First-principles data

When the first intermediate in the aqueous cleavage of the Si-N bond of SiF3-N(SiH3)2 (a cluster model of silicon nitride) by F⁻ with NH4⁺ (3 further explicit waters, etchant at 1 mol/L, its parts already together, associative path; at this point: adduct) is calculated with B3LYP-D4/C-PCM, the Si-N bond distance (bond to the leaving group) is 1.731 Å.